* orthorhombic Rb2Na2MgZn3As4 (Fmm2, #42), at a pressure of 4.5 GPa: HSE maximum first-shell Na–neighbour separation r_max 3.193 Å, ΔV/V -12.81 %